{"formula": "TaHfLi2", "sg": "Pmm2", "xc": "PBEsol", "volume [Å3/atom]": 18.4}
{"formula": "NiCoSSe", "sg": "P-6m2", "case": "(4,4) superlattice", "xc": "PBE", "volume [Å3/atom]": 14.0}
{"formula": "InSe", "case": "two-dimensional crystal, bilayer, one layer rotated by 180°, Se at the hollow site", "xc": "PBE+D3(BJ)", "ionization energy [eV]": 5.60}
{"formula": "ordered GeSSe0.75Te0.25", "sg": "P3m1", "xc": "r2SCAN+rVV10", "density of states within about 0.4 eV of the Fermi energy [states/eV per atom]": 0.255}
{"formula": "HfHgO3", "sg": "R-3c", "xc": "MACE-MPA-0 (machine-learned potential)", "formation energy per atom [eV/atom]": -2.34}
{"formula": "ordered RbLiSe0.5S0.5", "sg": "Pmm2", "case": "(3,3) superlattice", "xc": "r2SCAN", "volume [Å3/atom]": 25.0}
{"formula": "BiSbTe3", "case": "two-dimensional crystal", "xc": "HSEsol", "remark": "doubtful", "ionization energy [eV]": 5.52}
{"formula": "zinc-blende GaAs", "sg": "F-43m", "measured": "bulk modulus 75 GPa (cubic)", "xc": "PET-OMat-S+D3(BJ) (machine-learned potential)", "bulk modulus [GPa]": 66}
{"formula": "BaSrZrSnO6", "sg": "P4/mmm", "case": "2 + 2 superlattice", "xc": "rigid-ion Morse (force field)", "single-crystal elastic constant C44 [GPa]": 82.52, "Hill-averaged Poisson ratio": 0.256, "speed of sound (longitudinal, polycrystalline) [km s⁻¹]": 6.919, "isotropic aggregate VS [km s⁻¹]": 3.960, "elastic-constant Debye temperature TD [K]": 541.1}
{"formula": "Li2InAs", "sg": "P4/mmm", "xc": "PBEsol", "volume [Å3/atom]": 17.3}
{"formula": "GaSe", "case": "two-dimensional crystal, 180°-twisted bilayer, Se-on-Se stacking", "xc": "r2SCAN+D3(BJ)", "ionization energy [eV]": 5.87}
{"formula": "ordered ZrS0.5Se0.5Te", "sg": "P3m1", "xc": "LDA", "density of states within about 0.4 eV of the Fermi energy [states/eV per atom]": 0.278}